Simulation summary

According to DFT-r2SCAN, Zr2MoCo (P4/mmm) (remark: metallic, and in good metals electrons carry most of the heat) has a B/G of 2.68, a compressional wave velocity of 5.12 km/s, a sound velocity vT (shear mode) of 2.55 km/s, a Debye sound velocity vD of 2.87 km/s, a θD of 328 K and a lower limit of lattice thermal conductivity of 0.84 W m⁻¹ K⁻¹. At the DFT-r2SCAN level, ScAgIn (P-62m) (remark: metallic, and in good metals electrons carry most of the heat) shows a B/G of 1.96, a compressional wave velocity of 4.49 km/s, a sound velocity vT (shear mode) of 2.48 km/s, a Debye sound velocity vD of 2.76 km/s, a θD of 300 K and a lower limit of lattice thermal conductivity of 0.70 W m⁻¹ K⁻¹.